compound & space group & case & method & remark & result \\
\hline
HfO$_2$/GaN(0001) interface & - & Hf atom (bonded to 7 O at 1.96 to 2.69 Å; 2.3 Å from the defect's centre; 2.0 Å into the amorphous HfO2 from the interface at the Ga face (0001) of GaN) at an O vacancy (charge +2; 2.5 Å into the amorphous HfO2 from the interface at the Ga face (0001) of GaN) in a stack & HSE06 ΔSCF & atoms' shifts narrowly missed their lab check; one small model of the interface; the frozen core made Hf's shifts 21% too large in test molecules & E$_B$(Hf 4f, with defect) − E$_B$(Hf 4f, same atom without defect) 0.84 eV \\
monoclinic gallia & - & Hf-on-Ga substitution neighboring an In-on-Ga substitution, charge +1, on the Ga site with 6 O at 1.94 to 2.07 Å, atom: Hf with 6 O at 2.01 to 2.15 Å, part of the defect & PBEsol ΔSCF on r²SCAN geometries & such values missed their lab check, which had only other elements; the frozen core may make Hf's shifts 10 to 20% too large & ΔE$_B$(Hf 4f) relative to Hf_Ga (q = +1) 0.00 eV \\
amorphous HfO2 on monolayer WSe2 & - & Hf atom (bonded to 1 H at 1.89 Å and 5 O at 2.04 to 2.12 Å; bonded to the added H; 5.4 Å into the amorphous HfO2 from the interface) at interstitial H (charge -1; 6.6 Å into the amorphous HfO2 from the interface) in a stack & HSE06 ΔSCF on HSE06+D3(BJ) geometries & atoms' shifts narrowly missed their lab check; one small model of the interface; includes a wider rearrangement of the stack; the frozen core made Hf's shifts 21% too large in test molecules & Hf 4f binding energy shift relative to the average inside the defect-free amorphous HfO$_2$ -0.36 eV \\
Hf$_{0.5}$Zr$_{0.5}$O$_2$ (orthorhombic, (100) orientation) on SiO$_2$ (amorphous) & - & Hf atom (bonded to 5 O at 1.99 to 2.46 Å and 2 F at 2.16 to 2.26 Å; bonded to the added F; 0.7 Å into the orthorhombic Hf0.5Zr0.5O2 from the interface) at an O vacancy with added 2 F (charge 0; 0.7 Å into the orthorhombic Hf0.5Zr0.5O2 from the interface) in a stack & r²SCAN ΔSCF on HSE06 geometries & atoms' shifts narrowly missed their lab check; one small model of the interface; the alloy is an ordered stand-in; the frozen core made Hf's shifts 21% too large in test molecules & ΔE$_B$(Hf 4f) relative to the mean defect-free o-Hf$_{0.5}$Zr$_{0.5}$O$_2$ line 0.94 eV \\
monoclinic HfO$_2$(001)/amorphous SiO$_2$ stack & - & Hf atom (bonded to 7 O at 2.04 to 2.48 Å; 4.6 Å from the defect's centre; 1.2 Å into the monoclinic HfO2 from the interface) at interstitial H (charge +1; 0.6 Å into the amorphous SiO2 from the interface) in a stack & PBEsol ΔSCF on HSE06 geometries & atoms' shifts narrowly missed their lab check; one small model of the interface; the frozen core made Hf's shifts 21% too large in test molecules & E$_B$(Hf 4f, with defect) − E$_B$(Hf 4f, same atom without defect) 0.28 eV; Hf 4f core-level shift in the initial-state approximation, with respect to the same atom in the absence of the defect 0.28 eV; core-hole screening contribution to the Hf 4f shift with respect to the same atom in the absence of the defect 0.00 eV \\
monoclinic hafnium dioxide & P2$_1$/c & interstitial W, charge +4, atom: Hf with 7 O at 2.01 to 2.34 Å and 1 W at 2.51 Å, 2.5 Å from the defect & PBEsol ΔSCF on r²SCAN geometries & such values missed their lab check, which had only other elements; the ground state's spin is unsure; the frozen core may make Hf's shifts 10 to 20% too large & Hf 4f core-level binding energy shift from the defect-free crystal -0.16 eV \\
Hf$_{0.5}$Zr$_{0.5}$O$_2$-on-SiO$_2$ dielectric stack on the (001) surface of silicon & - & Hf atom (bonded to 1 H at 1.86 Å and 6 O at 2.00 to 2.52 Å; bonded to the added H; 0.9 Å into the amorphous SiO2 from the SiO2/Hf0.5Zr0.5O2 interface nearest the channel's lower face) at interstitial H (charge -1; 1.8 Å into the amorphous SiO2 from the SiO2/Hf0.5Zr0.5O2 interface nearest the channel's lower face) in a stack & r²SCAN ΔSCF on HSE06 geometries & atoms' shifts narrowly missed their lab check; one small model of the interface; a final state kept from drawing electrons into an empty level; the frozen core made Hf's shifts 21% too large in test molecules; includes this model's interface dipole & Hf 4f binding energy shift relative to the average inside the defect-free amorphous Hf$_{0.5}$Zr$_{0.5}$O$_2$ -0.52 eV \\
α-quartz GeO2 & P3121 & Hf on Ge's site next to a vacancy of O, charge +2, atom: Hf with 6 O at 1.89 to 2.65 Å, part of the defect & r²SCAN ΔSCF & such values missed their lab check, which had only other elements; the frozen core may make Hf's shifts 10 to 20% too large & ΔE$_B$(Hf 4f) relative to Hf_Ge (q = 0) 1.42 eV; initial-state term of ΔE$_B$(Hf 4f) (reference: Hf on the Ge site, defect charge 0) 1.47 eV; core-hole screening contribution to the Hf 4f binding-energy shift with respect to substitutional Hf_Ge with charge 0 -0.05 eV \\
HfO2/SiO2 on Si0.5Ge0.5(001) strained to Si & - & Hf atom (bonded to 6 O at 1.97 to 2.20 Å; 4.9 Å into the amorphous HfO2 from the SiO2/HfO2 interface nearest the channel's upper face) in a stack & r²SCAN ΔSCF on HSE06 geometries & atoms' shifts narrowly missed their lab check; one small model of the interface; the alloy is an ordered stand-in; a final state kept from drawing electrons into an empty level; the frozen core made Hf's shifts 21% too large in test molecules & Hf 4f core-level shift with respect to the mean binding energy in the a-HfO$_2$ interior 0.06 eV \\
amorphous HfO$_2$ film on a monolayer of MoS$_2$ & - & Hf atom (bonded to 5 O at 2.03 to 2.27 Å and 1 S at 2.48 Å; 2.0 Å from the defect's centre; 2.2 Å into the amorphous HfO2 from the interface) at an O vacancy (charge 0; 1.1 Å into the amorphous HfO2 from the interface) in a stack & r²SCAN ΔSCF on HSE06+D3(BJ) geometries & atoms' shifts narrowly missed their lab check; one small model of the interface; includes a wider rearrangement of the stack; atoms move off their sites; the frozen core made Hf's shifts 21% too large in test molecules & E$_B$(Hf 4f, with defect) − E$_B$(Hf 4f, same atom without defect) 0.10 eV \\
C-type yttrium(III) oxide & - & Hf-on-Y substitution, charge -1, on the Y site with 6 O at 2.25 to 2.33 Å, atom: Hf with 6 O at 2.08 to 2.76 Å, part of the defect & r²SCAN ΔSCF & such values missed their lab check, which had only other elements; the frozen core may make Hf's shifts 10 to 20% too large & ΔE$_B$(Hf 4f) relative to Hf_Y (q = +1) -1.65 eV; initial-state term of ΔE$_B$(Hf 4f) (reference: Hf on the Y site, defect charge +1) -1.04 eV; core-hole screening contribution to the Hf 4f binding-energy shift with respect to substitutional Hf_Y with charge +1 -0.61 eV \\
HfO$_2$ layer on the (001) surface of silicon & - & Hf atom (bonded to 5 O at 1.99 to 2.24 Å; 2.1 Å from the defect's centre; 3.0 Å into the amorphous HfO2 from the interface) at an O vacancy (charge 0; 3.2 Å into the amorphous HfO2 from the interface) in a stack & HSE06 ΔSCF & atoms' shifts narrowly missed their lab check; one small model of the interface; the frozen core made Hf's shifts 21% too large in test molecules & Hf 4f binding energy shift relative to the average inside the defect-free amorphous HfO$_2$ -0.65 eV \\
hexagonal La2O3 & P-3m1 & Hf on La's site next to Sr on La's site, charge -2, on the O site with 4 La at 2.37 to 2.45 Å, atom: Hf with 6 O at 2.08 to 2.18 Å, part of the defect & r²SCAN ΔSCF & such values missed their lab check, which had only other elements; the frozen core may make Hf's shifts 10 to 20% too large & ΔE$_B$(Hf 4f) relative to Hf_La (q = +1) -0.69 eV; initial-state term of ΔE$_B$(Hf 4f) (reference: Hf on the La site, defect charge +1) -0.40 eV; core-hole screening contribution to the Hf 4f binding-energy shift with respect to substitutional Hf_La with charge +1 -0.29 eV \\
monoclinic HfO2(010) between TiN(001) electrodes with 7.5 more O per nm² & - & Hf atom (bonded to 6 O at 1.99 to 2.17 Å; 2.0 Å from the defect's centre; 3.1 Å into the monoclinic HfO2(010) from the electrode's outer plane) at an O vacancy (4.1 Å into the monoclinic HfO2(010) from the electrode's outer plane) in a stack & LAK ΔSCF on r²SCAN geometries & atoms' shifts narrowly missed their lab check; one small model of the interface; includes a wider rearrangement of the stack; atoms move off their sites; the defect has rebonded away from its first site; a lower structure may be missing; the shift's zero is unsure by a few tenths of an eV; the frozen core made Hf's shifts 21% too large in test molecules & ΔBE(Hf 4f) vs. the defect-free m-HfO$_2$(010) mean at 3–5.5 Å from the metal 0.10 eV \\
amorphous HfO$_2$ film on a monolayer of WS$_2$ & - & Hf atom (bonded to 7 O at 2.03 to 2.26 Å; 2.7 Å from the defect's centre; 4.8 Å into the amorphous HfO2 from the interface) at interstitial H (charge +1; 5.8 Å into the amorphous HfO2 from the interface) in a stack & r²SCAN ΔSCF on HSE06+D3(BJ) geometries & atoms' shifts narrowly missed their lab check; one small model of the interface; the frozen core made Hf's shifts 21% too large in test molecules & E$_B$(Hf 4f, with defect) − E$_B$(Hf 4f, same atom without defect) 0.38 eV \\
HfO$_2$/SiO$_2$ bilayer on (001)-oriented Si$_{0.75}$Ge$_{0.25}$ epitaxially strained to the Si lattice & - & Hf atom (bonded to 6 O at 1.95 to 2.49 Å; 0.8 Å into the amorphous SiO2 from the SiO2/HfO2 interface nearest the channel's lower face) in a stack & PBEsol ΔSCF on HSE06 geometries & atoms' shifts narrowly missed their lab check; one small model of the interface; the alloy is an ordered stand-in; a final state kept from drawing electrons into an empty level; the frozen core made Hf's shifts 21% too large in test molecules; includes this model's interface dipole & Hf 4f core-level shift with respect to the mean binding energy in the a-HfO$_2$ interior 0.46 eV; Hf 4f BE shift due to initial-state effects, relative to the average BE inside the a-HfO$_2$ layer 0.23 eV; final-state (relaxation) component of the Hf 4f chemical shift referenced to the mean peak position inside the amorphous HfO$_2$ 0.23 eV \\
amorphous HfO$_2$ on an amorphous InGa$_3$Zn$_2$O$_8$ substrate & - & Hf atom (bonded to 8 O at 1.99 to 2.40 Å; 3.2 Å from the defect's centre; 2.9 Å into the amorphous HfO2 from the interface) at an O vacancy with added N (charge +4; spin moment 1 μB; 0.3 Å into the amorphous HfO2 from the interface) in a stack & PBEsol ΔSCF on HSE06 geometries & atoms' shifts narrowly missed their lab check; one small model of the interface; the mean of any spin-split line; includes a wider rearrangement of the stack; atoms move off their sites; the frozen core made Hf's shifts 21% too large in test molecules & E$_B$(Hf 4f, with defect) − E$_B$(Hf 4f, same atom without defect) 0.29 eV \\
HfO$_2$-on-SiO$_2$ dielectric stack on the (110) surface of silicon & - & Hf atom (bonded to 5 O at 2.00 to 2.07 Å; 2.7 Å from the defect's centre; 2.1 Å into the amorphous HfO2 from the SiO2/HfO2 interface nearest the channel's lower face) at interstitial H (charge +1; 2.4 Å into the amorphous HfO2 from the SiO2/HfO2 interface nearest the channel's lower face) in a stack & HSE06 ΔSCF & atoms' shifts narrowly missed their lab check; one small model of the interface; a final state kept from drawing electrons into an empty level; the frozen core made Hf's shifts 21% too large in test molecules & Hf 4f binding energy shift relative to the average inside the defect-free amorphous HfO$_2$ 0.37 eV \\
β-trisilicon tetranitride & - & Hf-on-Si substitution neighboring interstitial O, charge -2, atom: Hf with 5 N at 2.00 to 2.95 Å and 1 O at 2.05 Å, part of the defect & HSE06 ΔSCF on r²SCAN geometries & such values missed their lab check, which had only other elements; the frozen core may make Hf's shifts 10 to 20% too large & ΔE$_B$(Hf 4f) relative to Hf_Si (q = 0) -1.04 eV \\
amorphous HfO$_2$ on an amorphous In$_2$O$_3$ substrate & - & Hf atom (bonded to 5 O at 1.90 to 2.17 Å; 3.1 Å from the defect's centre; 2.3 Å into the amorphous HfO2 from the interface) at an O vacancy with 2 La in place of 2 Hf beside it (charge 0; 1.6 Å into the amorphous HfO2 from the interface) in a stack & HSE06 ΔSCF & atoms' shifts narrowly missed their lab check; one small model of the interface; includes a wider rearrangement of the stack; the frozen core made Hf's shifts 21% too large in test molecules & E$_B$(Hf 4f, with defect) − E$_B$(Hf 4f, same atom without defect) -0.28 eV \\
amorphous HfO$_2$ on an amorphous Al$_2$O$_3$ substrate & - & Hf atom (bonded to 1 H at 1.99 Å and 6 O at 2.09 to 2.20 Å; bonded to the added H; 1.4 Å into the amorphous HfO2 from the interface) at an O vacancy with added H (charge -1; 0.3 Å into the amorphous HfO2 from the interface) in a stack & r²SCAN ΔSCF on HSE06 geometries & atoms' shifts narrowly missed their lab check; one small model of the interface; includes a wider rearrangement of the stack; the frozen core made Hf's shifts 21% too large in test molecules & Hf 4f binding energy shift relative to the average inside the defect-free amorphous HfO$_2$ -0.30 eV \\